r2SCAN predicts that an Al dopant on a Pb site (Al(Pb)) in PbO2 (lead dioxide) [Pnma] (1 out of 8) has an energy of substitution of -2.78 eV.

MVS gives a (0001) slab of PuCl3 (plutonium trichloride) [P6_3/m] (slab thickness = 4.2 Å) (remark: doubtful) an electron work function of 4.64 eV.